Simulation summary

[r2SCAN on PBEsol geometries] amorphous solid RuSi, from a melt-quench simulation (remark: a learned potential made the glass): approximate fraction of the projected DOS at the Fermi energy on Ru atoms = 94 %, approximate fraction of the projected DOS at the Fermi energy on Si atoms = 6 %
[r2SCAN on PBEsol geometries] tantalum nitride (TaN) (Fm-3m), hydrogen atoms randomly occupying nitrogen lattice sites, 12% of N sites, equivalent to 5.8 per 100 total lattice sites (remark: the perfect host distorts too): approximate relative contribution of tantalum to the PDOS at EF = 88 %, approximate relative contribution of nitrogen to the PDOS at EF = 12 %, approximate relative contribution of hydrogen to the PDOS at EF = 0.0 %
[r2SCAN on PBEsol geometries] TiSi2 (Fddd), randomly placed interstitial C atoms, 11.9 per 100 lattice sites (remark: a cell changed shape, which a film might not allow): approximate relative contribution of titanium to the PDOS at EF = 80 %, approximate relative contribution of silicon to the PDOS at EF = 16 %, approximate relative contribution of carbon to the PDOS at EF = 4 %
[r2SCAN on PBEsol geometries] rhodium (Rh) (Fm-3m), randomly distributed O interstitials, N_defects/N_sites = 2.9/100: approximate relative contribution of rhodium to the PDOS at EF = 100 %, approximate relative contribution of oxygen to the PDOS at EF = 0.0 %
[r2SCAN on PBEsol geometries] Ti3Al (P63/mmc), antisite disorder, long-range order parameter 0.75, where 1 is ordered and 0 random: approximate relative contribution of titanium to the PDOS at EF = 99 %, approximate relative contribution of aluminum to the PDOS at EF = 1 %
[r2SCAN on PBEsol geometries] amorphous solid Pd2Si, from a melt-quench simulation (remark: a learned potential made the glass): approximate fraction of the projected DOS at the Fermi energy on Pd atoms = 86 %, approximate fraction of the projected DOS at the Fermi energy on Si atoms = 14 %
[r2SCAN on PBEsol geometries] rhodium silicide (RhSi) (Pnma), vacancies created by randomly removing Si atoms, 12% of Si sites, equivalent to 6.0 per 100 total lattice sites (remark: a cell changed shape, which a film might not allow): approximate relative contribution of silicon to the PDOS at EF = 12 %, approximate relative contribution of rhodium to the PDOS at EF = 88 %
[r2SCAN on PBEsol geometries] trichromium silicide (Cr3Si) (Pm-3n), antisite mixing between the sublattices, S_LRO = 0.75, versus 1 for the ordered crystal and 0 for random site occupancy: approximate relative contribution of chromium to the PDOS at EF = 100 %, approximate relative contribution of silicon to the PDOS at EF = 0.0 %
[r2SCAN on PBEsol geometries] Al3Pd2 (P-3m1), vacancies created by randomly removing Pd atoms, 15% of Pd sites, equivalent to 6.0 per 100 total lattice sites: approximate relative contribution of aluminum to the PDOS at EF = 27 %, approximate relative contribution of palladium to the PDOS at EF = 73 %
[r2SCAN on PBEsol geometries] platinum silicide (PtSi) (Pnma), vacancies created by randomly removing Si atoms, 12% of Si sites, equivalent to 6.0 per 100 total lattice sites (remark: the perfect host distorts too; a cell changed shape, which a film might not allow): approximate relative contribution of silicon to the PDOS at EF = 18 %, approximate relative contribution of platinum to the PDOS at EF = 82 %
[r2SCAN on PBEsol geometries] IrAl3 (P63/mmc), vacancies created by randomly removing Ir atoms, 25% of Ir sites, equivalent to 6.2 per 100 total lattice sites (remark: the perfect host distorts too; many defects may have changed form on relaxing): approximate relative contribution of aluminum to the PDOS at EF = 42 %, approximate relative contribution of iridium to the PDOS at EF = 58 %
[r2SCAN on PBEsol geometries] tungsten (W) (Im-3m), phosphorus atoms randomly occupying tungsten lattice sites, N_defects/N_sites = 12.0/100: approximate relative contribution of tungsten to the PDOS at EF = 97 %, approximate relative contribution of phosphorus to the PDOS at EF = 3 %
[r2SCAN on PBEsol geometries] AlOs (Pm-3m), aluminum atoms randomly occupying osmium lattice sites, 12% of Os sites, equivalent to 6.1 per 100 total lattice sites: approximate relative contribution of aluminum to the PDOS at EF = 1 %, approximate relative contribution of osmium to the PDOS at EF = 99 %
[r2SCAN on PBEsol geometries] trinickel silicide (Ni3Si) (Pm-3m), silicon atoms randomly occupying nickel lattice sites, 8% of Ni sites, equivalent to 5.8 per 100 total lattice sites: approximate relative contribution of silicon to the PDOS at EF = 6 %, approximate relative contribution of nickel to the PDOS at EF = 94 %
[r2SCAN on PBEsol geometries] titanium carbide (TiC) (Fm-3m), nitrogen atoms randomly occupying carbon lattice sites, 6% of C sites, equivalent to 2.9 per 100 total lattice sites: approximate relative contribution of titanium to the PDOS at EF = 69 %, approximate relative contribution of carbon to the PDOS at EF = 30 %, approximate relative contribution of nitrogen to the PDOS at EF = 2 %
[r2SCAN on PBEsol geometries] pentatitanium trisilicide (Ti5Si3) (P63/mcm), vacancies created by randomly removing Si atoms, 17% of Si sites, equivalent to 6.2 per 100 total lattice sites (remark: run without spin, though such a defect may be magnetic): approximate relative contribution of titanium to the PDOS at EF = 99 %, approximate relative contribution of silicon to the PDOS at EF = 1 %